ωB97M-V//r²SCAN+rVV10 gives the reaction N-H* + Si(nPr)Cl3 → N-Si(nPr)Cl2* + HCl (first ligand exchange) on (0001) surface of β-Si3N4 covered by 6.0 NH2 and 6.0 NH per nm² (periodic surface cell, 1.50 nm²) (remark: not checked against measurements) an adsorption energy before reaction (negative if bound) of -0.58 eV and a reaction energy (from the separated reactants to the separated products, at the best site found) of -0.32 eV.
DD-RSH-CAM gives Sr at the Ge position in zinc-blende GeSi (remark: a further charge may be stable) a highest stable charge of 0.00 e.